| Compound | System | Theory | Remark | ⁶⁷Zn NQCC (C_Q) [MHz] |
|---|---|---|---|---|
| non-crystalline InGaZnO4 | Zn atom (bonded to 4 O; 3.11 Å from the defect) at an O vacancy holding one H (charge +1; as H on metal; the missing O was bonded to 1 In, 1 Ga and 2 Zn; nearest metals Zn at 2.1 Å, Ga at 2.1 Å, In at 2.1 Å, Zn at 2.3 Å and Zn at 3.3 Å) | HSE06 on r2SCAN geometries | such values missed their lab check; a learned potential made the glass | -14.6 |